| Crystal | Space group | System | Method | Remark | Dissociation barrier of adsorbed H₂O (MLIP, on MLIP-relaxed structures) [eV] | Transition-state energy E_TS for dissociative adsorption of H₂O (ML force field for both relaxation and energies) [eV] |
|---|---|---|---|---|---|---|
| ScZrN₂ | R-3m | (10-14)-oriented surface | PET-MAD, on structures that it relaxed and DFT didn't | on (10−14), O next to Zr, H to N and Zr | 0.23 | -0.47 |